First-principles data

According to HSE06, ordered ZrSe0.25S0.75 in I4mm (remark: doubtful) has an energy of mixing from ZrS and ZrSe in the P4/nmm structure of 20.08 meV/atom.